Simulation summary

At the DFT-LDA level, Cu2MnSiSSe3 (Cm) shows a highest spin magnetic moment among all atomic sites of 4.154 Bohr magnetons.
According to PET-OMat-S (machine-learned potential), CsRbNa2Cd2O4 (C2) (ε_biax = -1.2% in the (001) plane) has a strain-induced change in total energy of 1.166 meV atom⁻¹ and an avg. in-plane stress (+ = tension) of -0.803 GPa.
At the MACE-MPA-0 (machine-learned potential) level, Zr2V2B3 (C2/m) shows a volume per atom of 13.8 Å³ per atom.
At the GGA-PBEsol level, TaTi2O6 (P-31m) (P-31m-ordered, unlike-pair fraction 33%) shows a theoretical energy band gap of 0.00 eV.
At the GFN1-xTB (tight binding) level, Bi4SeSTe4 (C2/m) (C2/m-ordered, unlike-pair fraction 100%) shows a bulk modulus B of 57 GPa.
According to LAK, LaYCN2O2 (P3m1) has a hole effective mass (harmonic mean over directions) of 2.160 m_e.
According to DFT-LDA, In3AlP2Sb2 (P-4m2) has a volume per atom of 27.5 Å³ per atom.
According to HSE06 hybrid DFT, Pb5CdSeTe5 (P3m1) (lattice fixed to that of Pb5ZnSeTe5) has a theoretical minimum direct energy gap of 1.379 eV and a hole effective mass (harmonic mean over directions) of 0.347 m_e.
According to SevenNet-l3i5 (machine-learned potential), Mn5HgSe3Te3 (P3m1) has a modulus of rigidity (Hill average) of 9.53 GPa, a Hill-averaged Young's modulus of 26.42 GPa, an elastic modulus C11 of 49.81 GPa, an elastic modulus C12 of 33.15 GPa, an elastic modulus C13 of 30.24 GPa and an elastic modulus C33 of 60.61 GPa.
In experiments on unstrained YCuO2 (phase not stated), the optical gap is 3.5 eV. According to GW (G₀W₀@r2SCAN), 2H-YCuO2 (ε_biax = -1.5% in the (0001) plane) has a theoretical energy band gap of 3.65 eV.
At the rVV10 level, Sn2GeTeSe3 (P1) (P1-ordered, unlike-pair fraction 46%) (remark: doubtful: it includes the strain energy of another functional's geometry) shows an energy relative to the Cm ordering of 1.692 meV atom⁻¹.
According to DD-r2SCANH, C14H16N2O6 (P-1) has a theoretical energy band gap of 3.45 eV.
According to r2SCAN meta-GGA, CoAuSn6 (R-3) has a calculated density of 8.372 g/cm^3, a mean nearest-neighbor separation of 2.536 angstrom, a length of lattice vector a of 6.372 angstrom, a c lattice constant of 16.39 angstrom and an avg. NN distance at the Co site (6 neighbors) of 2.493 angstrom.
At the r2SCAN meta-GGA level, Cu2SnO2Te (Imm2) shows an enthalpy of formation of -0.41 eV/atom.
At the AM05+SOC level, Mo2CrPtN (P4/mmm) shows a net magnetization of 0.08 Bohr magnetons per atom.
According to r2SCAN meta-GGA, AuCu5Sn2 (Pmm2) has a density of states N(E) averaged over approximately EF ± 0.2 eV of 0.251 states/eV per atom.
According to GLLB-SC, Cu4I3Cl (P-43m) (-0.5% biaxial strain in the (001) plane) has a theoretical energy band gap of 2.40 eV.
According to DFT-LDA, TiPtNi2Si4 (Pm) has a density of states N(E) averaged over approximately EF ± 0.2 eV of 0.584 states/eV per atom.
At the DFT-LDA level, MgIrAgIn (P-42m) (remark: doubtful: it includes the strain energy of another functional's geometry) shows an enthalpy of formation of -0.22 eV/atom.
At the HSE06 hybrid DFT level, MgLa2SiO6 (R-3) shows a volume per atom of 11.0 Å³ per atom.
According to rev-vdW-DF2, ReNi5Al (P4/mmm) (lattice fixed to that of MnNi5Al) has a density of states N(E) averaged over approximately EF ± 0.4 eV of 0.880 states/eV per atom.
At the r2SCAN+rVV10 level, SrCaHf2O6 (I-42m) shows a me* of 0.79 m_e.
According to r2SCAN meta-GGA, Li2ZnTi3O8 (P213) (ε_biax = -1.6% in the (001) plane) has a lowest zone-centre optic mode frequency (negative when imaginary) of 98.36 cm^-1, an average ε∞ of 4.611 and an isotropically averaged refractive index n(λ → ∞) of 2.147.
According to AK13, GeAs2O7 (P63/m) (lattice fixed to that of SiAs2O7) (remark: doubtful) has a hole effective mass (harmonic mean over directions) of 3.586 m_e.
According to HSE06 hybrid DFT, cubic perovskite AgTaO3 (lattice fixed to that of KTaO3) has a theoretical energy band gap of 3.41 eV.
At the AM05 level, SrCaO2 (P-3m1) (P-3m1-ordered, unlike-pair fraction 38%) (remark: doubtful: it includes the strain energy of another functional's geometry) shows a ΔE relative to the P-3m1 ordered structure (25% unlike pairs) of -0.523 meV atom⁻¹.
At the r2SCAN meta-GGA level, Tl2CoSnTe4 (I-42m) shows a theoretical energy band gap of 0.49 eV.
According to HSE06 hybrid DFT, V2CrMn (Fm-3m) has a density of states N(E) averaged over approximately EF ± 0.2 eV of 0.574 states/eV per atom, a ⟨vF⟩ of 5.197 10⁵ m/s, a modulus of rigidity (Hill average) of 95.79 GPa, a Hill-averaged Young's modulus of 256.1 GPa, an elastic modulus C11 of 511.9 GPa and an elastic modulus C12 of 136.5 GPa.
According to GGA-PBEsol, CoMn (P4/mmm) (lattice fixed to that of IrMn) has a mean nearest-neighbor separation of 2.594 angstrom and an avg. NN distance at the Co site (12 neighbors) of 2.616 angstrom.
At the TASK level, rock salt NaF (+1.6% (001) biaxial strain, out-of-plane dimension fixed) shows a me* of 0.62 m_e.
According to TM, Ti3MoSi2 (Fmm2) has a density of states N(E) averaged over approximately EF ± 0.2 eV of 0.771 states/eV per atom.
According to r2SCAN meta-GGA, Zn3Se2Te (I-4m2) has an E_onset (α = 10 μm⁻¹) of 3.007 eV, a reflectivity at 589 nm of 23.58 %, a refractive index at 589 nm of 2.874, an Im(ñ) at 589 nm of 0.185, a refractive index at 193 nm of 1.806 and an Im(ñ) at 193 nm of 2.219.